Computed values

crystal; space group; case; functional; strain averaged over the two transverse directions [%]
MgZnO2; P-6m2; +2% uniaxial strain parallel to [1-100]; PBEsol; -0.789